Calculated properties

With r2SCAN, we obtain for In substituting for Al (10-fold site) in RuCuAl4 in R-3m (1 in 16) (remark: doubtful: it includes the strain energy of another functional's geometry) a substitution energy of 0.81 eV.
Calculations on the Cl_Se defect in MoWSeSTe2 in P3m1 (1 in 4) with rev-vdW-DF2 yield a substitution energy of 0.71 eV.